Formula  Space group  Case  Theory  Remark  Result
V3PN  #63  -  PBEsol  -  rigidity modulus 113 GPa; modulus of elasticity 295 GPa
Be2Mn2Al3Ir5Se16  #10  -  r2SCAN  -  E_f -0.67 eV/atom
CaScAsF2  P3m1  -  HSEsol  -  static relative permittivity 19.3
CdTi2O5 (cadmium titanium oxide)  #63  -  r2SCAN  without LO-TO splitting  highest-frequency Γ mode without LO–TO splitting 791 cm-1
intermetallic Li4Bi3  #71  -  vdW-DF3-opt2  -  net magnetic moment μ 0.00 Bohr magnetons per atom
Ni2MnSeS2  #194  -  Meep, on r2SCAN with the gap of HSE06  -  193 nm extinction ratio as a wire-grid polarizer 35.4 dB; TM transmittance of the wire-grid polarizer at 193 nm 26 %
In5SbTe4  #139  -  r2SCAN+rVV10  -  net magnetic moment μ 0.00 Bohr magnetons per atom
intermetallic K2AgAu2  #71  -  PBEsol  -  E_f -0.17 eV/atom
intermetallic Rh3ZnGa2  #123  spin-orbit: if heavy  r2SCAN  -  phonon-limited resistivity at room temperature along the most conductive direction (r2SCAN, with any spin-orbit correction) 3.97 μΩ cm; resistivity along the most resistive direction divided by that along the least resistive (r²SCAN, any spin-orbit correction included) 1.10; r2SCAN Ziman electron-phonon resistivity at 77 K, SOC-corrected where applicable 0.63 μΩ cm; (1/ρ)(dρ/dT) of the phonon-limited resistivity at room temperature in r2SCAN with any SOC correction 0.362 % per K; r2SCAN Drude scattering time τ of electrons at room temperature, including any SOC correction 47.5 fs; bare plasma frequency from the r2SCAN functional, after any correction for spin-orbit effects 5.02 eV
GeSi  #4  -  HSE06  -  theoretical minimum direct energy gap 1.11 eV
LaY2Pt3Sb3  P3m1  -  r2SCAN  -  mass per unit volume 9.43 g cm⁻³; ΔE vs. competing phases 17 meV per atom; E_coh per atom 5.43 eV/atom
Be4VS5 (beryllium vanadium sulfide)  #156  -  HSE06  -  theoretical bandgap 2.44 eV